Computed values

| compound | case | theory | remark | initial-state O 1s binding-energy shift (relative to its element's mean in the defect-free film) [eV] | initial-state O 1s binding-energy shift (relative to the same atom without the defect) [eV] |
|---|---|---|---|---|---|
| amorphous InGaZnO4 of low density (4.75 g/cm³) | O atom (bonded to 1 Ga and 3 Zn; to 1 Ga and 2 Zn without the defect; 3.78 Å from the defect) at interstitial H (charge -1; as a hydroxyl; nearest metals Zn at 2.5 Å, In at 2.9 Å, Ga at 3.3 Å, Ga at 3.4 Å and Zn at 3.6 Å) | DFT (r2SCAN) | not checked against measurements; a learned potential made the glass; it may ionize in a larger cell; metals trap two of the electrons, and in HSE06 such forms are almost never as stable as charge +1; without the cell's charged background, about 0.2 eV higher per unit of positive charge; with the core hole its sign may differ | 0.11 | 0.77 |